DFT results

With r²SCAN+SOC, we obtain for Ti2TaAlC2 (space group P-3m1) a DOS near E_F (about ±0.4 eV) of 0.316 states/eV per atom. Calculations on the neutral Li_i defect in Hf2S2SeTe (space group P1) (supercell size: 24 atoms) with HSE12 yield a DOS near E_F (about ±0.4 eV) of 0.206 states/eV per atom. Calculations on the Sb_Ge defect (site 2 of 5) in Ge5Si2C9 (space group P1) (substitution level 1/15) with GFN1-xTB (tight binding) (remark: doubtful: it relaxed to a cell whose proportions differ from the given one's by over 8%) yield a DOS near E_F (about ±0.4 eV) of 0.185 states/eV per atom. With GGA-PBEsol, we obtain for the Pt_In defect in B1 InN (substitution level 1/16) a DOS near E_F (about ±0.4 eV) of 0.120 states/eV per atom. Calculations on the neutral O_i defect in Ag6Cu5Al (space group Amm2) (supercell size: 36 atoms) with BEEF-vdW yield a DOS near E_F (about ±0.4 eV) of 0.280 states/eV per atom. With GGA-PBEsol, we obtain for Si substituting for Ge in Y5Ge3C (space group P63/mcm) (1 in 12) a DOS near E_F (about ±0.4 eV) of 0.581 states/eV per atom. Calculations on La2PtCu3Al4 (space group C222) with r²SCAN+rVV10 yield a DOS near E_F (about ±0.4 eV) of 0.601 states/eV per atom. Calculations on the Sn_Mg defect (next to 10 Mg and 2 Ni) in Mg5Ni (space group P-62m) (substitution level 1/30) with HSE yield a DOS near E_F (about ±0.4 eV) of 0.312 states/eV per atom. With HSE, we obtain for the neutral Ta_Ru defect (next to 4 Nb, 5 Ru and 4 Ta) in TiTaNbRu3 (space group P4mm) (supercell size: 24 atoms) a DOS near E_F (about ±0.4 eV) of 0.485 states/eV per atom. With rVV10, we obtain for the Pb_Pd defect (site 3 of 3) in HfPd3Te7Se (space group P3m1) (substitution level 1/9) a DOS near E_F (about ±0.4 eV) of 0.466 states/eV per atom. With r²SCAN-L, we obtain for the neutral Va_Rh defect in ScRhAu2 (space group P4/mmm) (supercell size: 32 atoms) a DOS near E_F (about ±0.4 eV) of 0.362 states/eV per atom. Calculations on Y4PtGa12 (space group Im-3m) with HSE yield a DOS near E_F (about ±0.4 eV) of 0.194 states/eV per atom. Calculations on Ba2Ga7Sn (space group C222) with r²SCAN yield a DOS near E_F (about ±0.4 eV) of 0.261 states/eV per atom. Calculations on TiNi2Al (space group Fm-3m) with r²SCAN yield a DOS near E_F (about ±0.4 eV) of 0.739 states/eV per atom. Calculations on the Br_Te defect (6-fold site) in Nb3Te4 (space group P63/m) (substitution level 1/16) with GGA-PBEsol yield a DOS near E_F (about ±0.4 eV) of 0.397 states/eV per atom. With HSE12s, we obtain for the neutral Va_Hf defect in HfZrTi2As2 (space group I4mm) (supercell size: 30 atoms) a DOS near E_F (about ±0.4 eV) of 0.526 states/eV per atom. Calculations on a neutral Pt vacancy in PtNiAgAl3 (space group P3m1) (24-atom cell) with HSE yield a DOS near E_F (about ±0.4 eV) of 0.288 states/eV per atom. With HSEsol, we obtain for the Zn_Al defect in Y3Ni6Al2 (space group Im-3m) (substitution level 1/8) a DOS near E_F (about ±0.4 eV) of 0.404 states/eV per atom. With vdW-DF2, we obtain for Co substituting for Al (12-fold site) in Mn3Al10 (space group P63/mmc) (1 in 20) a DOS near E_F (about ±0.4 eV) of 0.603 states/eV per atom, a spin polarization near the Fermi level of 8.96 %, a cell spin magnetic moment of 2.064 μ_B and a maximum site-projected spin moment of 0.418 μ_B. Calculations on SrPdGa4 (space group Cmcm) with HSE yield a DOS near E_F (about ±0.4 eV) of 0.299 states/eV per atom and a highest Γ-point phonon frequency of the simulation cell of 225.2 cm^-1. Calculations on Zn substituting for Al (site 1 of 4) in NiCu3Al2 (space group P3m1) (25% Zn) with r²SCAN+rVV10 (remark: doubtful: the cells may be in different spin or electronic states, so their differences needn't come from the stated change) yield a DOS near E_F (about ±0.4 eV) of 0.465 states/eV per atom and a cell spin magnetic moment of 0.358 μ_B. Calculations on the neutral Va_Pt defect in Ta2PtAl3 (space group R-3m) (supercell size: 24 atoms) with SCAN yield a DOS near E_F (about ±0.4 eV) of 0.480 states/eV per atom. With BEEF-vdW, we obtain for Sc5Fe (space group P-1) a DOS near E_F (about ±0.4 eV) of 1.222 states/eV per atom. With HSE, we obtain for a neutral Rh vacancy (next to 6 Mg and 2 Sn) in Mg5Rh6Sn (space group C2/m) (36-atom cell) a DOS near E_F (about ±0.4 eV) of 0.307 states/eV per atom.